DFT results

Formula, Space group, Functional, Result
Sr2MgBiSb, Cmc21, r2SCAN+rVV10, mean Bader charge (Sr) 1.39 e; mean Bader charge (Mg) 1.48 e; mean Bader charge (Bi) -2.12 e; mean Bader charge (Sb) -2.15 e
tetragonal In8MnLa2, P4/mmm, DFT-r2SCAN, log moment slope with log volume 0.53; hydrostatic bulk modulus 53.5 GPa
DyCu4Al8, I4/mmm, DFT-r2SCAN, bulk modulus 115 GPa
tetragonal IrRaK2O4, I-4m2, DFT-r2SCAN, energy above hull 0.0 meV/atom; cohesive energy 4.43 eV/atom; density 6.37 g/cm³; formation energy with spin-orbit coupling -1.728 eV/atom
In2BiSb, P-4m2, r2SCAN+rVV10, energy of formation -0.12 eV per atom
tetragonal Fe4YbGe2, P4_2/mnm, DFT-r2SCAN, energy of formation -0.21 eV per atom
rhombohedral HfInS2, R-3m, DFT-r2SCAN, energy of formation -1.30 eV per atom
Sc4Ru2CuZn, R-3m, DFT-r2SCAN, nearest neighbours (Sc–Cu) 2.76 Å; nearest neighbours (Sc–Ru) 2.78 Å; nearest neighbours (Sc–Zn) 2.81 Å